Simulation summary

## thermal ALD of Ru on Ru(10-15) from Ru(PhEt)(chd), then H2, doses: 10 Pa for 2 s then 100 Pa for 10 s, with 5 s purges, PhEt: ethylbenzene, chd: 1,3-cyclohexadiene
a mean-field microkinetic model on RPBE//rev-vdW-DF2 (worse than guessing on published processes) results
remark: this model missed its lab check; every site acts as a step edge in the model; the precursor already loosens a ligand as it lands; the model has no sink for the precursor's carbon, so any that stays limits growth; unlimited, CVD-like growth from an endless supply of gas, with solid C favoured
net Ru atom uptake per ALD cycle at 300 °C: 13 atoms/nm²
net Ru atom uptake per ALD cycle at 400 °C: 940 atoms/nm²